Computed values

[HSE06] beta-Si3N4, Fe_i, net spin 2 μB at charge 0 and 3 μB at charge -1, in a metastable form at charge -1 (remark: such energies were too low in their lab check): vertical photoionization energy for electron emission from charge state -1 = 2.48 eV, vertical emission energy for radiative capture of a hole by the defect in charge state -1 = 3.29 eV